r²SCAN+rVV10 predicts that (1-ethyl-1,4-cyclohexadiene)(ethylbenzene)ruthenium adsorbed on amorphous InGaZnO4 with 6.9×10¹⁴ OH/cm² (A = 1.16 nm² per cell) (remark: crowded by its periodic images; one patch of a glass that a learned potential made; the slab has a lower form) has a supercell dipole moment change due to adsorption, positive when the positive end points to the vacuum of 0.24 e Å, a zero-point correction to the adsorption energy, ΔE_ZPE of 0.04 eV and a harmonic adsorption entropy at 250 °C and 1 bar of -202 J/(mol K). r²SCAN+rVV10 gives H2O adsorbed on a full inhibitor layer of octylphosphonic acid (bound by OctPO3H2 + OH* → PC8H18O3* + H2O; 4.1 per nm²) on amorphous SiO2 with 4.1×10¹⁴ OH/cm² (A = 1.45 nm² per cell) (remark: one patch of a glass that a learned potential made; the reference surface relaxed to a lower form; the slab has a lower form) a supercell dipole moment change due to adsorption, positive when the positive end points to the vacuum of -0.02 e Å, a zero-point correction to the adsorption energy, ΔE_ZPE of 0.13 eV and a harmonic adsorption entropy at 250 °C and 1 bar of -171 J/(mol K). r²SCAN+rVV10 predicts that tricarbonyl(2,3-dimethylbutadiene)ruthenium adsorbed on hydroxylated (-111) surface of monoclinic HfO2 with terminal and bridging OH coverages of 2.3 and 2.3 nm⁻², respectively (A = 1.31 nm² per cell) has a supercell dipole moment change due to adsorption, positive when the positive end points to the vacuum of 0.51 e Å, a zero-point correction to the adsorption energy, ΔE_ZPE of 0.04 eV and a harmonic adsorption entropy at 250 °C and 1 bar of -210 J/(mol K). r²SCAN+rVV10 predicts that H2O adsorbed on a full inhibitor layer of butylphosphonic acid (bound by BuPO3H2 → PC4H10O3* + ½ H2; 4.8 per nm²) on bare Pt(111) (1.67 nm² cell) has a supercell dipole moment change due to adsorption, positive when the positive end points to the vacuum of -0.03 e Å, a ΔΦ of 0.03 eV, a zero-point correction to the adsorption energy, ΔE_ZPE of 0.09 eV and a harmonic adsorption entropy at 250 °C and 1 bar of -139 J/(mol K). r²SCAN+rVV10 gives (1-ethyl-1,4-cyclohexadiene)(ethylbenzene)ruthenium adsorbed on bare Co(0001) (1.47 nm² cell) (remark: the adsorbed molecule has a nearly broken bond) a supercell dipole moment change due to adsorption, positive when the positive end points to the vacuum of 1.16 e Å, a ΔΦ of -1.42 eV, a zero-point correction to the adsorption energy, ΔE_ZPE of -0.18 eV and a harmonic adsorption entropy at 250 °C and 1 bar of -201 J/(mol K). r²SCAN+rVV10 predicts that H2O adsorbed on a full inhibitor layer of CF3COOH (bound by CF3COOH → C2O2F3* + ½ H2; 6.3 per nm²) on clean Ru(0001) (A = 1.57 nm² per cell) has a supercell dipole moment change due to adsorption, positive when the positive end points to the vacuum of 0.11 e Å, a ΔΦ of -0.14 eV, a zero-point correction to the adsorption energy, ΔE_ZPE of 0.15 eV and a harmonic adsorption entropy at 250 °C and 1 bar of -166 J/(mol K). r²SCAN+rVV10 gives (dimethylamino)dimethyl(octyl)silane adsorbed on bare TiN(100) (1.78 nm² cell) (remark: crowded by its periodic images) a supercell dipole moment change due to adsorption, positive when the positive end points to the vacuum of 0.52 e Å, a ΔΦ of -0.54 eV, a zero-point correction to the adsorption energy, ΔE_ZPE of 0.03 eV and a harmonic adsorption entropy at 250 °C and 1 bar of -259 J/(mol K). r²SCAN+rVV10 predicts that H2 adsorbed on amorphous MoO3 with 4.1 OH per nm² (a model of molybdenum's native oxide), carrying the product of O-H* + MoO2(acac)2 → O-MoO2(acac)* + Hacac (A = 1.46 nm² per cell) (remark: one patch of a glass that a learned potential made; the precursor's own reaction is doubtful) has a supercell dipole moment change due to adsorption, positive when the positive end points to the vacuum of 0.00 e Å, a zero-point correction to the adsorption energy, ΔE_ZPE of 0.04 eV and a harmonic adsorption entropy at 250 °C and 1 bar of -63 J/(mol K).